Calculated properties

Calculations on Na on Sr's site in Sr5Ge2N6 (P212121) with r2SCAN, against HSE06's band edges yield a donor level below the CBM of 2.14 eV, a deepest defect level measured from the nearest band edge of 0.61 eV and an acceptor transition level of the dopant relative to the valence-band maximum of 0.61 eV.
Calculations on the (001) surface of NaRu2O4 (Pnma) with r2SCAN yield a work function Φ of 4.2 eV.
Calculations on InGe2Bi (I-42d, No. 122) with r2SCAN+rVV10 yield a formation energy of 0.2 eV atom⁻¹.
With r2SCAN, we obtain for MgY3O (Pm-3m, No. 221) a calculated bandgap of 0.0 eV.